Formula, Case, Functional, Remark, Result
H-terminated Si(110) (one H per top-layer Si atom), "F atom (bonded to Si of the surface; one of 2 alike) of reacted XeF2 (split into Xe (with no bond to the surface) and 2 × F (on Si)), adsorbate coverage of 0.80 per nm²", r2SCAN+rVV10, other products may be lower, length of the F-Si bond to the substrate 1.62 Å; height z (z = 0 at the top heavy atom of the adsorbate-free surface) 1.3 Å
α-quartz SiO2, "Si-site vacancy next to a F-on-O substitution (VSi–FO), q = -2, point group C1", DFT (r2SCAN), -, fluorine–silicon bond distance in the defect center 1.566 Å; total spin moment m_spin 1 μB
4H-SiC, "Ga-on-Si substitution next to a F-on-C substitution (GaSi–FC), polytype 4H, total charge Q = 0, local symmetry Cs", HSE06 at r2SCAN's lattice, -, fluorine–silicon bond distance in the defect center 1.649 Å